Simulation summary

RhCo2Sn (P4/mmm)
functional: HSE06
C44: 79.84 GPa
highest spin moment of any atom: 1.925 μB

Sn3RuSr (I4mm, #107)
functional: PET-OMat-S (machine-learned potential)
remark: doubtful: the cell is unstable against strain in DFT
C44: 14.72 GPa
VRH Poisson's ratio: 0.367
longitudinal sound speed in the polycrystalline material: 3.488 km/s
polycrystalline transverse sound velocity: 1.597 km/s
Debye temperature from elastic constants: 179.3 K

Pd2ZrCa (P4/mmm, #123)
functional: GGA-PBEsol
C44: 28.16 GPa
VRH Poisson's ratio: 0.330
longitudinal sound speed in the polycrystalline material: 4.255 km/s
polycrystalline transverse sound velocity: 2.144 km/s
Debye temperature from elastic constants: 263.5 K

Ni5Cr (P-62m, #189)
functional: MACE-MPA-0 (machine-learned potential)
C44: 72.68 GPa
VRH Poisson's ratio: 0.301
longitudinal sound speed in the polycrystalline material: 6.124 km/s
polycrystalline transverse sound velocity: 3.266 km/s
Debye temperature from elastic constants: 488.6 K

Au6ZrSc (P4/mmm, #123)
functional: PET-OMat-S (machine-learned potential)
C44: 5.89 GPa
VRH Poisson's ratio: 0.451
longitudinal sound speed in the polycrystalline material: 2.931 km/s
polycrystalline transverse sound velocity: 0.875 km/s
Debye temperature from elastic constants: 111.5 K

SnCdCa2N (P4/mmm, #123)
functional: MACE-MPA-0 (machine-learned potential)
C44: 40.49 GPa
VRH Poisson's ratio: 0.277
longitudinal sound speed in the polycrystalline material: 4.356 km/s
polycrystalline transverse sound velocity: 2.419 km/s
Debye temperature from elastic constants: 285.5 K

CaPbF4 (P4/mmm, #123)
functional: PET-MAD-S 1.6+D3(BJ) (machine-learned potential)
C44: 25.65 GPa
VRH Poisson's ratio: 0.328
longitudinal sound speed in the polycrystalline material: 4.511 km/s
polycrystalline transverse sound velocity: 2.282 km/s
Debye temperature from elastic constants: 307.0 K

CdAs2 (I4122)
functional: r²SCAN
C44: 32.95 GPa
VRH Poisson's ratio: 0.290